First-principles data

We ran HSE06 on r²SCAN+rVV10 geometries on a free-standing (010) film of 6 cation layers cut from polar orthorhombic (Pca21) HfO2 (polar axis c, with 1 NH3 taken up on each face per 26 Å² cell) (remark: not checked against measurements; sensitive to the arrangement of H; the k-mesh can miss a band edge) and found that its electron affinity (from the bulk band edge, mean of both faces) is 0.26 eV.
We ran one-shot HSE06 on r²SCAN+rVV10 orbitals and geometries on a free-standing (011) slab of monoclinic (P21/c) Hf0.5Zr0.5O2 with 8 cation layers (Hf and Zr on alternating planes, each surface covered with 1 HCl per 38 Å² cell) (remark: not checked against measurements; sensitive to the arrangement of H; the k-mesh can miss a band edge) and found that its electron affinity (from the bulk band edge, face with the higher vacuum level) is 3.32 eV and its electron affinity (from the bulk band edge, face with the lower vacuum level) is 3.23 eV.
We ran r²SCAN+rVV10 on the 6-cation-layer CeO2(100) slab (fluorite, Fm-3m) in vacuum (2 F in place of one O, substitution density 1 per 29 Å² on each surface) (remark: not checked against measurements; the k-mesh can miss a band edge) and found that its electron affinity (from the bulk band edge, mean of both faces) is 5.80 eV.